Crystal, Case, Functional, Minimum C-Cu distance [Å], Bader charge of the C solute [e], Normal expansion relative to the clean grain boundary [Å]
C-decorated Σ5 (210)[001] symmetric tilt GB in face-centred cubic Cu, "interstitial, 3.5 solute atoms per nm²", r²SCAN, 2.04, -0.99, 0.09